Computed values

## SrPt4As6 in C2/c
r2SCAN meta-GGA results
elastic stiffness constant C46: -2.2 GPa

## C5H10N2O in Cc
r2SCAN+rVV10 results
avg. Bader vol. (C): 9.5 Å³
avg. Bader vol. (H): 5.6 Å³
avg. Bader vol. (O): 20.2 Å³
avg. Bader vol. (N): 14.8 Å³

## La2Co3IrP4 in P-4m2
r2SCAN meta-GGA results
DOS at EF with SOC: 0.47 per eV per atom
cohesive energy including spin-orbit coupling: 5.14 eV per atom

## Cs3BAs2 in C2/c
r2SCAN+rVV10 results
elastic stiffness constant C46: 0.9 GPa

## K2Au2NpTe4 in C2/m
r2SCAN+rVV10 results
magnetic moment per atom: 0.38 μ_B/atom

## Sr2AgAu in Amm2
r2SCAN meta-GGA results
remark: metallic, and in good metals electrons carry most of the heat
Pugh's ratio B/G: 2.15
compressional wave velocity: 3.00 km/s
shear wave velocity: 1.61 km/s
average speed of sound: 1.79 km/s
θD: 171 K
κph,min: 0.35 W/(m·K)

## Ba(PF6)F in P-1
r2SCAN meta-GGA results
avg. Bader vol. (Ba): 24.1 Å³
avg. Bader vol. (P): 2.1 Å³
avg. Bader vol. (F): 13.5 Å³

## HfTaN in P3m1
r2SCAN meta-GGA results
Re(ε) at 633 nm: 2.3
Im(ε) at 633 nm: 20

## Ca2MgRhO6 in P2_1/c
r2SCAN meta-GGA results
shear elastic modulus: 76.2 GPa
Young's modulus E: 195 GPa
Poisson ratio: 0.28
density ρ: 4.43 g/cm^3
bulk modulus under hydrostatic loading: 145 GPa
universal elastic anisotropy (AU): 0.09

## huntite-type SmFe3(BO3)4
r2SCAN+U results
nearest-neighbour B–O distance: 1.37 Å
nearest-neighbour Fe–O distance: 1.97 Å
nearest-neighbour Sm–O distance: 2.38 Å

## NH4B11O16(OH)2 in C2/c
r2SCAN+rVV10 results
effective mass of electrons: 0.62 m_e

## Ca2RhIr3Sb4 in P-4m2
r2SCAN meta-GGA results
DOS at EF with SOC: 0.42 per eV per atom